{"formula": "CaEuPBr", "sg": "P2/m", "xc": "HSE", "magnetization M [μ_B/atom]": 1.75}
{"formula": "tetragonal ditantalum silicide", "sg": "I4/mcm, No. 140", "case": "Be_Si, 6.25% Be-doped", "xc": "GGA-PBEsol", "electronic DOS in a window of about ±0.4 eV centered on the Fermi energy [states/eV per atom]": 0.579}
{"formula": "rhombohedral Pt6Co7", "sg": "R-3m, No. 166", "xc": "r²SCAN", "formation enthalpy [eV/atom]": -0.11}
{"formula": "rhombohedral Zn8Se4TeS3", "sg": "R3m, No. 160", "xc": "AM05", "remark": "doubtful: it includes the strain energy of another functional's geometry", "formation enthalpy [eV/atom]": -0.58}
{"formula": "Pt3NiSe8", "sg": "R-3m", "case": "Co substituting for Pt, 1 in 12", "xc": "GGA-PBEsol", "remark": "doubtful: it includes the strain energy of another functional's geometry", "substitution energy [eV]": 0.40}
{"formula": "monoclinic NbHf4C2N3", "sg": "Cm, No. 8", "xc": "r²SCAN", "electronic DOS in a window of about ±0.2 eV centered on the Fermi energy [states/eV per atom]": 0.272}
{"formula": "tetragonal ordered PbSe0.5Te0.5", "sg": "I41/amd, No. 141", "case": "neutral Se_Pb, relative to the pure elements, supercell of 32 atoms", "xc": "r²SCAN", "E_f [eV]": 2.33}
{"formula": "tetragonal Ni4ScMg3", "sg": "P4/mmm, No. 123", "xc": "GGA-PBEsol", "volume per atom [Å3/atom]": 14.1}
{"formula": "rhombohedral Cu2Ag5", "sg": "R-3m, No. 166", "xc": "PET-OMat-S (machine-learned potential)", "minimum optical phonon frequency ω_min at the Γ point (imaginary modes negative) [cm⁻¹]": 31.06}
{"formula": "orthorhombic HgSr2P2", "sg": "Cmc21, No. 36", "case": "As_P (8-fold site), substituted fraction x = 1/12", "xc": "PET-OMat-S+D3(BJ) (machine-learned potential)", "substitution energy [eV]": -0.08}
{"formula": "cubic perovskite SrFeO3", "sg": "Pm-3m", "xc": "PBEsol+DMFT", "largest persistent d-electron local moment in the paramagnet [μB]": 3.700, "maximum instantaneous local moment of a d shell [μB]": 3.868}
{"formula": "trigonal TaHfCN", "sg": "P3m1, No. 156", "xc": "r²SCAN+rVV10", "electronic DOS in a window of about ±0.4 eV centered on the Fermi energy [states/eV per atom]": 0.181}
{"formula": "Rh3Mn2Ge", "case": "slab cut parallel to the (010) plane, ~13 Å thick, indexed on the ordered crystal's axes, outermost Mn replaced by Cr", "xc": "GGA-PBEsol", "mean NN distance [Å]": 2.532, "thickness t measured between outermost atomic centres [Å]": 10.79, "first-neighbor distance from a substitutional site to the film's host atoms [Å]": 2.638}
{"formula": "ditin trisulfide", "case": "neutral V_S (4-fold site) in a sheet, 30-atom supercell", "xc": "PBEsol+D3(BJ)", "electron affinity χ [eV]": 4.64}
{"formula": "Ti2HfO", "case": "slab cut parallel to the (100) plane, ~9 Å thick, indexed on the ordered crystal's axes, outermost Ti replaced by Mo", "xc": "mBEEF", "electronic DOS in a window of about ±0.2 eV centered on the Fermi energy [states/eV per atom]": 0.670}
{"formula": "tetragonal Sn3GaPt12", "sg": "P4/mmm, No. 123", "xc": "r²SCAN", "lattice constant a [Å]": 4.001, "unit-cell edge length c [Å]": 15.96}